Calculated properties

Li<sub>3</sub>Mn<sub>4</sub>As<sub>4</sub> (space group P-42m); DFT-r2SCAN; crystallographic density D<sub>x</sub>: 4.23 g/cc; cohesive energy (E<sub>coh</sub>): 3.24 eV atom⁻¹; N(E<sub>F</sub>): 0.298 per eV per atom